Relaxed structures from a DFT study of Ge on Al's site next to N on O's site in Al2O3 (R-3c)

They can include metastable forms, forms that only their symmetry keeps from distorting, and reference structures, such as a clean host or a free molecule. Many lattices were held, and may come from another functional. Learned potentials proposed many of the starting structures, and made any amorphous part.

A supercell with the defect (75 Al, 1 Ge, 1 N and 113 O atoms, charge +1, net moment 1 μB), relaxed in HSE06:
190
Lattice="4.7596 10.9917 -4.3321 7.1393 -9.6178 -4.3321 -11.8989 -1.374 -4.3321" pbc="T T T"
Al 0 -0.001 -11.077
Al 0.003 -2.754 -10.596
Al -2.38 1.379 -10.595
Al 2.378 1.371 -10.584
O -3.115 -5.384 -9.751
O -3.118 -2.864 -9.761
O -0.726 -1.264 -9.751
O -3.306 -0.002 -9.752
O 6.218 -0.002 -9.751
O -0.928 -4.121 -9.748
O 1.646 -2.858 -9.742
O 4.032 -1.264 -9.744
O 1.455 -0.007 -9.736
O -0.733 1.257 -9.74
O 4.028 1.258 -9.743
O -3.107 2.861 -9.749
O 1.648 2.858 -9.744
O -0.921 4.122 -9.749
O -3.105 5.385 -9.748
Al -2.38 -1.384 -8.977
Al -4.769 -5.499 -8.909
Al -0.002 -5.499 -8.91
Al 2.387 -1.38 -8.904
Al 7.141 -1.374 -8.913
Al -0.001 2.75 -8.906
Al 4.76 2.742 -8.902
Al -4.758 2.755 -8.908
Al -2.383 6.871 -8.904
Al -4.758 -8.245 -8.418
Al -2.394 -4.146 -8.443
Al 2.383 -4.128 -8.43
Al -4.774 0.021 -8.44
Al 0.011 0.002 -8.43
Al 4.754 -0.003 -8.42
Al 9.52 0 -8.428
Al -2.38 4.132 -8.43
Al 2.381 4.116 -8.422
Al -4.759 8.245 -8.419
O -3.838 -9.619 -7.574
O -6.409 -8.358 -7.58
O -1.654 -8.357 -7.578
O -4.032 -6.757 -7.58
O 0.728 -6.765 -7.58
O -6.217 -5.494 -7.581
O -1.46 -5.499 -7.583
O 3.303 -5.499 -7.585
O 0.733 -4.253 -7.589
O -4.035 -4.233 -7.585
O 5.485 -4.229 -7.586
O -6.421 -2.639 -7.586
O -1.66 -2.639 -7.61
O 3.095 -2.636 -7.58
O 7.866 -2.635 -7.591
O -3.841 -1.387 -7.581
O 5.678 -1.374 -7.582
O 10.44 -1.373 -7.585
O -6.407 -0.112 -7.579
O -1.679 -0.095 -7.596
O 3.095 -0.118 -7.578
O 7.867 -0.114 -7.589
O -4.031 1.489 -7.585
O 0.72 1.485 -7.575
O 5.485 1.481 -7.579
O 10.247 1.483 -7.581
O -6.217 2.748 -7.581
O 3.3 2.745 -7.578
O 8.063 2.744 -7.583
O -1.455 2.764 -7.586
O -4.029 4.011 -7.582
O 0.731 4.015 -7.582
O 5.489 4.004 -7.581
O -6.412 5.608 -7.582
O -1.647 5.614 -7.587
O 3.114 5.615 -7.581
O -3.837 6.87 -7.58
O 0.938 6.883 -7.593
O -6.411 8.131 -7.581
O -1.656 8.135 -7.58
O -4.033 9.729 -7.575
O 0.884 -1.38 -7.543
Al 9.516 -2.749 -6.753
Al 7.137 1.372 -6.75
Al -7.136 -6.871 -6.742
Al -2.382 -6.873 -6.739
Al 2.382 -6.872 -6.739
Al -4.805 -2.779 -6.745
Al 0.011 -2.813 -6.741
Al 4.753 -2.748 -6.743
Al -7.141 1.376 -6.738
Al -2.385 1.432 -6.744
Al 2.376 1.374 -6.735
Al -4.759 5.496 -6.743
Al 0.002 5.502 -6.743
Al 4.765 5.486 -6.732
Al -2.385 9.619 -6.733
Al 2.38 -9.619 -6.25
Al -4.756 -5.506 -6.259
Al 0.004 -5.525 -6.26
Al 4.76 -5.497 -6.26
Al -7.147 -1.367 -6.257
Ge -2.412 -1.355 -6.284
Al 7.128 -1.379 -6.269
Al -9.52 2.748 -6.258
Al 4.758 2.746 -6.257
Al -4.773 2.753 -6.259
Al 0.006 2.761 -6.256
Al -2.38 6.87 -6.258
Al 2.381 6.863 -6.252
Al 7.145 6.868 -6.253
Al 2.372 -1.373 -6.246
O 4.033 -9.731 -5.419
O 1.651 -8.137 -5.416
O 6.413 -8.132 -5.411
O -0.925 -6.878 -5.412
O 3.839 -6.874 -5.42
O -3.104 -5.604 -5.416
O 1.654 -5.616 -5.416
O 6.409 -5.609 -5.414
O -5.479 -4.008 -5.413
O -0.717 -4.027 -5.422
O 4.034 -4.014 -5.419
O -3.295 -2.751 -5.442
O 1.467 -2.766 -5.406
O -8.058 -2.746 -5.414
O 6.213 -2.748 -5.418
O -10.244 -1.484 -5.408
O -5.485 -1.492 -5.419
O 4.026 -1.487 -5.416
N -0.761 -1.423 -5.448
O -7.869 0.113 -5.412
O -3.15 0.12 -5.442
O 1.649 0.118 -5.404
O 6.416 0.11 -5.409
O -10.442 1.376 -5.41
O -5.688 1.376 -5.415
O -0.939 1.398 -5.412
O 3.838 1.373 -5.413
O -7.871 2.637 -5.415
O -3.117 2.636 -5.414
O 1.651 2.638 -5.413
O 6.411 2.638 -5.417
O -5.491 4.235 -5.418
O -0.73 4.24 -5.418
O 4.031 4.235 -5.415
O -3.304 5.497 -5.417
O 1.457 5.497 -5.421
O 6.217 5.496 -5.413
O -0.725 6.762 -5.424
O 4.032 6.765 -5.425
O 1.658 8.356 -5.432
O 6.414 8.355 -5.414
O 3.838 9.617 -5.419
Al 4.761 -8.244 -4.574
Al -2.355 -4.138 -4.566
Al 2.4 -4.144 -4.572
Al -9.519 0.002 -4.567
Al -4.795 0.004 -4.557
Al 4.757 -0.003 -4.575
Al -2.379 4.131 -4.574
Al 2.379 4.125 -4.573
Al 4.763 8.244 -4.575
Al 0.014 0.067 -4.523
Al 2.38 -6.877 -4.092
Al 0.071 -2.773 -4.068
Al 4.754 -2.752 -4.098
Al -4.777 -2.744 -4.075
Al -7.149 1.376 -4.09
Al -2.379 1.399 -4.075
Al 2.394 1.381 -4.087
Al -0.002 5.497 -4.094
Al 4.76 5.495 -4.09
O 3.114 -5.39 -3.252
O -1.624 -2.825 -3.307
O -4.025 -1.261 -3.263
O -4.032 1.258 -3.257
O 3.109 5.386 -3.253
O 0.938 -4.141 -3.241
O 3.109 -2.864 -3.248
O 0.736 -1.257 -3.239
O -6.22 -0.001 -3.249
O -1.462 0.02 -3.244
O 3.305 0.003 -3.245
O 0.736 1.274 -3.238
O -1.648 2.869 -3.246
O 3.111 2.863 -3.248
O 0.923 4.125 -3.249
Al -2.373 -1.367 -2.41
Al 2.388 -1.374 -2.4
Al 0.003 2.758 -2.397
Al 0.007 0.001 -1.902
